the LuAuGe(11-20) surface (space group P63mc, No. 186) (slab thickness = 8.7 Å) was studied in PET-OMat-S (machine-learned potential), where its specific surface energy equals 1.17 J m⁻².

the ScVSi4(110) surface (space group F222, No. 22) (slab thickness = 6.2 Å) was studied in r2SCAN meta-GGA (remark: doubtful: it includes the strain energy of another functional's geometry), where its specific surface energy equals 1.84 J m⁻².

Within PET-MAD-S 1.6 (machine-learned potential), the ordered In0.5Al0.5N(11-20) surface (space group P3m1, No. 156) (slab thickness = 6.7 Å) is found to have a specific surface energy of 1.56 J m⁻².

the ordered LiCl0.5Br0.5(110) surface (space group P4/mmm, No. 123) (slab thickness = 21.4 Å) was studied in MACE-MPA-0 (machine-learned potential), where its specific surface energy equals 0.12 J m⁻².

Within PET-MAD-S 1.6 (machine-learned potential), the (10-10) surface of LiCu2Cd (space group P63/mmc) (11.0 Å film) is found to have a specific surface energy of 1.30 J m⁻².

Within DFT-LDA, the B2 IrAl(110) surface (space group Pm-3m, No. 221) (slab thickness = 8.4 Å) is found to have a specific surface energy of 2.24 J m⁻².

Within TPSS, the In2Ga3PAs4(100) surface (space group I-4m2, No. 119) (slab thickness = 6.1 Å) (remark: doubtful: it includes the strain energy of another functional's geometry) is found to have a specific surface energy of 0.57 J m⁻².

The (111) surface of Mn (space group Fm-3m) (10.1 Å film) was studied in MACE-MPA-0 (machine-learned potential), where its specific surface energy equals 2.22 J m⁻².

Within DFT-LDA, the AlTaO4(110) surface (space group C2/m, No. 12) (slab thickness = 7.2 Å) (remark: doubtful: it includes the strain energy of another functional's geometry) is found to have a specific surface energy of 1.14 J m⁻².

Within DFT-LDA, the rock salt BaSe(001) surface (space group Fm-3m, No. 225) (slab thickness = 16.7 Å) (remark: doubtful: it includes the strain energy of another functional's geometry) is found to have a specific surface energy of 0.40 J m⁻².

the CuGaS2(100) surface (space group Pmn21, No. 31) (slab thickness = 5.7 Å) was studied in PBE+D3 (remark: doubtful: it includes the strain energy of another functional's geometry), where its specific surface energy equals 0.59 J m⁻².

the LiAgF2(110) surface (space group I-42d, No. 122) (slab thickness = 5.5 Å) was studied in PET-OMat-S (machine-learned potential), where its specific surface energy equals 0.31 J m⁻².

The (100) surface of CuBiOTe (space group P4/nmm) (8.0 Å film) was studied in DFT (PBE), where its specific surface energy equals 0.27 J m⁻².

Within optB86b-vdW, the layered LiCoO2(11-20) surface (slab thickness = 7.0 Å) (remark: doubtful: it includes the strain energy of another functional's geometry) is found to have a specific surface energy of 2.56 J m⁻².

Within PET-OMat-S (machine-learned potential), the (100) surface of Cd (space group I4/mmm) (13.4 Å film) is found to have a specific surface energy of 0.40 J m⁻². Experimentally, Cd (phase not stated) has a mean surface energy of 0.67 J/m² (573 K).

Within DFT (PBEsol), the Pd(110) surface (slab thickness = 8.2 Å) is found to have a specific surface energy of 2.00 J m⁻². As measured, Pd (fcc, Fm-3m) has a mean surface energy of 2.1 J/m².

The (010) surface of Cu2InAlO4 (space group C2/m) (7.7 Å film) was studied in RPBE (remark: doubtful: it includes the strain energy of another functional's geometry), where its specific surface energy equals 0.59 J m⁻².

Within PET-OMAD-S (machine-learned potential), the (11-20) surface of MgCdTe2 (space group R3m) (13.9 Å film) is found to have a specific surface energy of 0.30 J m⁻².

the YScInN3(11-20) surface (space group P3m1, No. 156) (slab thickness = 5.0 Å) was studied in r2SCAN meta-GGA, where its specific surface energy equals 2.43 J m⁻².

the B20 CoSi(001) surface (slab thickness = 8.9 Å) was studied in RPBE (remark: doubtful: it includes the strain energy of another functional's geometry), where its specific surface energy equals 1.70 J m⁻².

The (0001) surface of Mg3Au (space group P63/mmc) (8.5 Å film) was studied in MACE-MPA-0 (machine-learned potential), where its specific surface energy equals 0.79 J m⁻².

Within r2SCAN meta-GGA, the ZrGa3(100) surface (space group I4/mmm, No. 139) (slab thickness = 5.9 Å) (remark: doubtful: it includes the strain energy of another functional's geometry) is found to have a specific surface energy of 1.59 J m⁻².

Within DFT-LDA, the CrTiHfN3(110) surface (space group I4mm, No. 107) (slab thickness = 8.6 Å) (remark: doubtful: it includes the strain energy of another functional's geometry) is found to have a specific surface energy of 1.69 J m⁻².

Within PET-MAD-S 1.6 (machine-learned potential), the Zr2CSn MAX phase(11-20) surface (space group P63/mmc, No. 194) (slab thickness = 5.1 Å) is found to have a specific surface energy of 2.04 J m⁻².

Within DFT (PBEsol), the NiCu3(110) surface (space group Pmmm, No. 47) (slab thickness = 6.2 Å) (remark: doubtful: it includes the strain energy of another functional's geometry) is found to have a specific surface energy of 2.19 J m⁻².

The (10-10) surface of hexagonal FeTe (space group P63/mmc) (3.6 Å film) was studied in CHGNet 0.3.0 (machine-learned potential), where its specific surface energy equals 0.41 J m⁻².

Within DFT (PBE), the NiPdSi(110) surface (space group F-43m, No. 216) (slab thickness = 7.8 Å) is found to have a specific surface energy of 1.31 J m⁻².

Within BLYP, the InCu3O2(0001) surface (space group R-3m, No. 166) (slab thickness = 13.0 Å) (remark: doubtful: it includes the strain energy of another functional's geometry) is found to have a specific surface energy of -0.04 J m⁻².

the NaAgO(110) surface (space group F-43m, No. 216) (slab thickness = 6.0 Å) was studied in SevenNet-l3i5 (machine-learned potential), where its specific surface energy equals 0.40 J m⁻².

the NbVO5(100) surface (space group Pmn21, No. 31) (slab thickness = 5.6 Å) was studied in PET-MAD-S 1.6+D3(BJ) (machine-learned potential), where its specific surface energy equals 0.67 J m⁻².

the C54 TiSi2(100) surface (slab thickness = 7.1 Å) was studied in WC (remark: doubtful: it includes the strain energy of another functional's geometry), where its specific surface energy equals 2.31 J m⁻².

Within DFT (PBE), the Pt3In5Ga(100) surface (space group I-4m2, No. 119) (slab thickness = 9.1 Å) is found to have a specific surface energy of 0.77 J m⁻².